Calculated properties

With r²SCAN+rVV10, we obtain for Ru(NH3)2(NO)Cl3 [P21/c] a mean Bader effective charge QB of Ru of 1.46 e, a mean Bader effective charge QB of O of -0.36 e, a mean Bader effective charge QB of N of -0.68 e, a mean Bader effective charge QB of H of 0.45 e and a mean Bader effective charge QB of Cl of -0.59 e. With r²SCAN+rVV10, we obtain for Ca3GaAs3 [Cmce] a mean Bader effective charge QB of Ca of 1.44 e, a mean Bader effective charge QB of Ga of 0.47 e and a mean Bader effective charge QB of As of -1.60 e.